| Formula | Space group | Case | Functional | Remark | Result | expt. |
|---|---|---|---|---|---|---|
| Ga₇P₆Sb | R3m | fixed In₇P₆Sb cell | r2SCAN | - | minimum optical phonon frequency ω_min at the Γ point (imaginary modes negative) 36.50 cm^-1 | - |
| pyrochlore In₂Si₂O₇ | - | - | HSE06 | - | minimum optical phonon frequency ω_min at the Γ point (imaginary modes negative) 41.15 cm^-1 | - |
| LaAu₂Si₂ | I4/mmm | - | HISS+SOC | without LO-TO splitting | highest-frequency Γ mode without LO–TO splitting 430 cm^-1 | - |
| Ni₅Al₃ | Cmmm | +1% isotropic strain within the (010) plane | r2SCAN | - | electronic DOS in a window of about ±0.2 eV centered on the Fermi energy 0.464 states/eV per atom; E_strained − E_unstrained 1.793 meV atom⁻¹; average in-plane normal stress (+ tensile, − compressive) 2.494 GPa | - |
| Sc₃Hf₂AlRh₆ | Immm | -1.2% isotropic strain within the (010) plane | PBEsol | - | atomic volume 16 Å^3/atom | - |
| Li₃MoO₃F₃ | R3 | under 1.5 GPa | r2SCAN | - | atomic volume 10 Å^3/atom | - |
| ZrMoPt4 | Pmmm | - | PBEsol | - | electronic DOS in a window of about ±0.2 eV centered on the Fermi energy 0.617 states/eV per atom; Hill-averaged shear modulus G_H 111.4 GPa; aggregate Young's modulus Y (VRH) 292.2 GPa; polycrystalline Poisson's ratio ν (Hill average) 0.311; polycrystalline longitudinal sound velocity 4.883 km/s; shear sound speed (polycrystalline) 2.557 km/s | - |
| Nb₃Ru | Fm3̄m | - | r2SCAN | - | ρ(300 K) 10 uOhm cm | - |
| Sc₄GeSe₂S | P2/m | - | LDA | - | electronic DOS in a window of about ±0.2 eV centered on the Fermi energy 0.389 states/eV per atom | - |
| Sc₂O₃ | R3̄ | - | r2SCAN+D3(BJ) | - | theoretical bandgap energy 4.7 eV | Sc2O3 (cubic, Ia-3): band gap = 6.0 eV |
| Cu₂GeTe₃ | Cm | - | AM05 | - | electronic DOS in a window of about ±0.4 eV centered on the Fermi energy 0.235 states/eV per atom | - |
| MgGaTlSe2Te2 | C2 | - | PBEsol | - | shear sound speed (polycrystalline) 1.595 km/s; Debye temperature derived from elastic moduli 170.8 K | - |